First-principles data

At the DFT (PBE) level, NaCs3H4 (space group No. 47) (remark: doubtful) shows a harmonic average of the effective mass of holes over crystal directions of 0.658 mₑ.
According to DFT (r2SCAN), GaAl2Sb3 (space group No. 119) (+1% uniaxial deformation along [001], cell otherwise fixed) has a harmonic average of the effective mass of holes over crystal directions of 0.153 mₑ.